First-principles data

Q: What does AM05 give for a neutral missing carbon atom in RbLaSiC4N8 [No. 82] (30-atom cell, from the pure elements) (remark: doubtful: it includes the strain energy of another functional's geometry)?
A: The formation energy is 2.36 eV.

Q: What does HSE give for a neutral missing zinc atom in SrZn2Al6 [No. 123] (36-atom cell, from the pure elements) (remark: doubtful: it includes the strain energy of another functional's geometry)?
A: The formation energy is 0.68 eV.

Task: estimate the GGA-PBEsol result for a neutral gallium-on-aluminum antisite (site 1 of 4) in Ga3Al4As6Sb [No. 44] (28-atom cell, from the pure elements).
Answer: formation energy 0.25 eV

Q: What does LDA give for a neutral aluminum-on-titanium antisite in Ti2Cu3Al [No. 194] (36-atom cell, from the pure elements) (remark: doubtful: it includes the strain energy of another functional's geometry)?
A: The formation energy is -0.30 eV.

Q: What does HSE give for a neutral molybdenum-on-tantalum antisite (next to 2 Mo and 6 W) in Ta3W3Mo2 [No. 2] (32-atom cell, from the pure elements) (remark: doubtful: it includes the strain energy of another functional's geometry)?
A: The formation energy is 0.18 eV.

Q: What does MACE-MPA-0 (machine-learned potential) give for a neutral missing indium atom (9-fold site) in Ca3In4Ge2 [No. 157] (27-atom cell, from the pure elements)?
A: The formation energy is 0.39 eV.

Q: What does mBEEF give for neutral interstitial boron in MgRh3B [No. 221] (35-atom cell, from the pure elements) (remark: doubtful: it includes the strain energy of another functional's geometry)?
A: The formation energy is -0.52 eV.

Q: What does mBEEF give for the neutral carbon interstitial in Ti4ZnN2 [No. 63] (42-atom cell, from the pure elements) (remark: doubtful: it includes the strain energy of another functional's geometry)?
A: The formation energy is 1.27 eV.

Task: estimate the r2SCAN+D3(BJ) result for the neutral carbon interstitial in Cu6BiO8 [No. 225] (30-atom cell, from the pure elements).
Answer: formation energy 0.90 eV

Task: estimate the SevenNet-0 (machine-learned potential) result for a neutral missing lutetium atom in scheelite LuPO4 (24-atom cell, from the pure elements).
Answer: formation energy 13.78 eV

Q: What does r²SCAN give for a neutral missing selenium atom (site 1 of 4) in a sheet of Sn3GeS4Se4 (36-atom cell, from the pure elements)?
A: The formation energy is 1.17 eV.

Q: What does PET-OMat-S (machine-learned potential) give for a neutral missing gallium atom (site 1 of 6) in InGa6Sb7 [No. 1] (28-atom cell, from the pure elements)?
A: The formation energy is 1.86 eV.

Task: estimate the BEEF-vdW result for a neutral missing titanium atom (site 1 of 3) in Ti5Ga2Sn [No. 69] (32-atom cell, from the pure elements) (remark: doubtful: it includes the strain energy of another functional's geometry).
Answer: formation energy 1.77 eV

Task: estimate the r2SCAN+D3(BJ) result for a neutral vanadium-on-strontium antisite in SrAlVO5 [No. 15] (32-atom cell, from the pure elements).
Answer: formation energy 3.72 eV

Task: estimate the PET-OMat-S (machine-learned potential) result for a neutral sulfur-on-platinum antisite in PtS2 [No. 227] (24-atom cell, S-rich).
Answer: formation energy 1.57 eV

Q: What does PBEsol+D3 give for neutral interstitial zinc in CsCdZn3As3 [No. 25] (32-atom cell, from the pure elements) (remark: doubtful: it includes the strain energy of another functional's geometry)?
A: The formation energy is 1.41 eV.